HSE06 predicts that Al₆Sb₄AsP [#21] (remark: doubtful: it includes the strain energy of another functional's geometry) has an alloy formation enthalpy from the I-4m2 parent compounds Al₃Sb₂P and Al₃Sb₂As of -0.620 meV per atom.